{"compound": "scheelite-type lutetium orthovanadate", "method": "DFT (PBEsol)", "lattice constant a [Å]": 4.958, "lattice constant c [Å]": 10.95, "density [g/cm³]": 7.154, "mean distance to the nearest neighbour [Å]": 1.821, "shortest distance between two atoms [Å]": 1.727, "experiment": "LuVO4 (zircon-type, I41/amd): density 6.266 g/cm³ (single crystal, 296 K, X-ray density, single-crystal X-ray diffraction)"}
{"compound": "ordered NiAl₀.₇₅In₀.₂₅", "space_group": "Im3̄m", "system": "Sn_In, 1/4 substitution", "method": "r2SCAN meta-GGA", "lattice constant a [Å]": 5.874, "mean distance from the doped site to its 8 nearest neighbours [Å]": 2.527, "change in volume per atom [%]": 0.006}
{"compound": "Ni1 Ru1 Si4", "space_group": "C2/m", "method": "DFT (PBE)", "lattice constant a [Å]": 12.56, "lattice constant b [Å]": 3.841, "lattice constant c [Å]": 7.011, "density [g/cm³]": 5.369, "mean distance to the nearest neighbour [Å]": 2.347, "β of the conventional cell [°]": 95.41}
{"compound": "Pt3Se4Te2", "space_group": "P3m1", "method": "PBE+D3(BJ)", "lattice constant a [Å]": 3.875, "lattice constant c [Å]": 14.55, "density [g/cm³]": 10.15, "mean distance to the nearest neighbour [Å]": 2.581, "mean spacing of the layers [Å]": 14.55}
{"compound": "Hg2Zn2S3Se", "space_group": "P3m1", "system": "Cl substituting for S (next to 1 Hg and 3 Zn), 1 in 12", "method": "DFT (PBEsol)", "lattice constant a [Å]": 4.015, "lattice constant c [Å]": 13.55, "mean distance from the doped site to its 4 nearest neighbours [Å]": 2.834, "change in volume per atom [%]": 2.707}
{"compound": "ordered MoS₀.₅Se₁.₅", "space_group": "P6̄m2", "system": "P_S, 1/6 substitution", "method": "PBE+D3(BJ)", "lattice constant a [Å]": 3.253, "lattice constant c [Å]": 24.77, "mean distance from the doped site to its 3 nearest neighbours [Å]": 2.440, "change in volume per atom [%]": -0.898}
{"compound": "6H-silicon carbide", "system": "N_C (site 3 of 3), N doping level: 16.7%", "method": "DFT (PBEsol)", "lattice constant a [Å]": 3.075, "lattice constant c [Å]": 14.95, "mean distance from the doped site to its 4 nearest neighbours [Å]": 1.872, "change in volume per atom [%]": -1.449}
{"compound": "N3 Ta1 W2", "space_group": "P6̄m2", "system": "S_N (next to 6 W), 1/12 substitution", "method": "DFT (PBE)", "lattice constant a [Å]": 2.935, "lattice constant c [Å]": 8.806, "mean distance from the doped site to its 6 nearest neighbours [Å]": 2.365, "change in volume per atom [%]": 3.657}
{"compound": "sulphotsumoite (Bi₃Te₂S)", "system": "B_S, B doping level: 16.7%", "method": "PBE+D3(BJ)", "lattice constant a [Å]": 4.274, "lattice constant c [Å]": 23.29, "mean distance from the doped site to its 3 nearest neighbours [Å]": 2.475, "change in volume per atom [%]": -1.235}
{"compound": "MgCdZn4O6", "space_group": "P3m1", "system": "Ga substituting for Zn (site 4 of 4), 1 in 12", "method": "DFT (PBE)", "lattice constant a [Å]": 3.325, "lattice constant c [Å]": 16.32, "mean distance from the doped site to its 4 nearest neighbours [Å]": 1.912, "change in volume per atom [%]": 0.294}
{"compound": "Al1 Ga1 O3", "space_group": "P1̄", "method": "DFT (PBE)", "lattice constant a [Å]": 2.951, "lattice constant b [Å]": 5.629, "lattice constant c [Å]": 6.283}
{"compound": "ordered Mg₀.₅Zn₀.₅Se", "space_group": "P3m1", "method": "DFT (PBEsol)", "lattice constant a [Å]": 4.086, "lattice constant c [Å]": 6.712, "density [g/cm³]": 4.238, "mean distance to the nearest neighbour [Å]": 2.475, "shortest distance between two atoms [Å]": 2.443}